DFT results

Compound & Symmetry & Case & Functional & Remark & Result \\
\hline
adsorbed cyclo-CH$_2$CH$_2$CH$_2$CH$_2$CH$_2$CH$_2$CHCH on the (100) surface of iridium & - & - & r²SCAN+rVV10//rev-vdW-DF2 & the same calculation in rev-vdW-DF2 missed its lab check & adsorption energy (negative values indicate binding) -2.38 eV; formation energy relative to CH$_4$(g) and H$_2$(g) 5.35 eV \\
solid C3H6NSb (SMILES [CH3][Sb]([CH3])[C]#N) & - & molecular crystal, space group C2/c, 4 formula units per primitive cell & rev-vdW-DF2 & - & calculated density 2.245 g/cm3; cell edge length parallel to the unique axis 6.087 angstrom; frequency of the lowest optical mode at the Γ point 21 cm⁻¹ \\
Ir atom inserted into amorphous SiBCN containing 8% H & - & charge state 0, averaged over cells & r²SCAN & the glass is a bond-switching model; charge or spin leaves the guest in some cells; an electronic state is unsure & Bader charge of Ir at the migration saddle point 0.16 e; total spin moment at the transition state (TS) of the hop 1.7 μB; closest-atom distance from Ir in the transition-state configuration for migration 2.10 angstrom; saddle-point strain energy of the amorphous network during migration 0.38 eV \\
reaction Al(CH3)* + H* → Al* + CH4* on Al-terminated D023-ZrAl3(110) & - & - & harmonic transition-state theory on RPBE//rev-vdW-DF2 & - & log10 of the forward rate constant in s⁻¹ at 200 °C, per site at unit coverages -7.4; log10 of the forward rate constant in s⁻¹ at 300 °C, per site at unit coverages -3.8; log10 of the forward rate constant in s⁻¹ at 400 °C, per site at unit coverages -1.3; common logarithm of the rate constant of the back reaction in s⁻¹ per site, at 300 °C and unit coverages -6.0 \\
Ge & - & ($\mathrm{Ga_{Ge}}$ + $\mathrm{F_{i}}$) complex, at the measured lattice, charge 0, C1 but nearly Cs symmetry, local vibrational mode: the 2nd highest of 2 & RPBE & - & harmonic wavenumber for a supercell of 64 lattice sites with single-k-point sampling 308 cm⁻¹ \\
the reaction CH2NH* → CH2* + NH* on Al/Cu-terminated η2-CuAl(001) (axes b < c < a) & - & - & harmonic transition-state theory on RPBE//rev-vdW-DF2 & - & log10(k$_f$/s⁻¹) at 200 °C -2.6; log10(k$_f$/s⁻¹) at 300 °C 0.4; log10(k$_f$/s⁻¹) at 400 °C 2.5; common logarithm of the rate constant of the back reaction in s⁻¹ per site, at 300 °C and unit coverages -0.7; log10 of the fraction of gas-phase collisions with the surface that lead to reaction at 300 °C -4.9 \\
wurtzite AlN & P63mc & C on N's site next to Hf on Al's site, in its lowest form at each charge & DD-r²SCAN & not checked against measurements & E(0/1+) - E$_{VBM}$ 1.58 eV; pressure coefficient of ε(+1/0) − E$_V$ 2 meV/GPa; d(E$_C$ − E$_T$)/dp, +1/0 level 42 meV/GPa \\
amorphous-phase La$_2$Si$_2$O$_7$ & - & reaction La-O + NH3 → La-NH2 + H-O of one molecule with one La-O bond, for one 2.36 Å La–O bond chosen for its low-energy transition state, attacked La coordinated by 7 O, leaving O by 3 La, La–O–La angles 109° and 110° to that bond & r²SCAN+rVV10 & this method missed its lab check on reaction energies; a learned potential made the glass; other bonds change too; the search is unsure in glasses with a metal; the attacked bond doesn't fully break & ΔG$_{rxn}$ (25 °C, each gas at 1 bar) 0.04 eV; ΔG$_{rxn}$ (400 °C, each gas at 1 bar) 0.64 eV; ΔG$_{rxn}$ (900 °C, each gas at 1 bar) 1.39 eV \\
β-Ga$_2$O$_3$ & C2/m & ($\mathrm{Fe_{Ga}}$ + $\mathrm{Li_{Ga}}$) complex, charge +1, spin 3, on the Ga site with 4 O at a mean 1.84 Å and the Ga site with 6 O at a mean 2.00 Å, about C1 symmetry, nucleus: Ga with 4 O at 1.82 to 1.90 Å, 5.42 Å from the atom with the most spin & PBEsol on HSE06 geometries & not a gapped ground state in this method & spin density integrated over the atom's Voronoi cell -0.005 electrons \\
the gas-phase ion-pair formation e⁻ + Sn(dmae)2 → Sn(dmae)⁺ + dmae⁻ + e⁻ & - & dmae: 2-dimethylaminoethoxo & B2GP-PLYP-D3(BJ)//ωB97X-D3(BJ) & not checked against measurements & 0 K thermochemical limit for the reaction 7.70 eV \\
GaP & - & ($\mathrm{Se_{P}}$ + $\mathrm{V_{P}}$) complex, in the energetically most favorable arrangement on its migration route & GGA-PBEsol & a rival form or path lies close; not checked against measurements & lowest principal value of the defect elastic dipole, q = -2, Fermi energy at the valence-band maximum (expansion positive) -14.9 eV; elastic dipole tensor, middle principal component, q = -2, E$_F$ at VBM, positive if the defect expands the lattice 1.2 eV; largest principal elastic dipole component, q = -2, Fermi level referenced to and set at the VBM (positive sign for lattice dilation) 1.9 eV \\
a-InGaO (In:Ga = 2:1) & - & O atom (bonded to 3 In and 1 Ga at 1.91 to 2.30 Å), pristine structure from quench run 6 & r²SCAN & such values missed their lab check; a learned potential made the glass & ¹⁷O C_Q -2.25 MHz; EFG tensor asymmetry 0.81 \\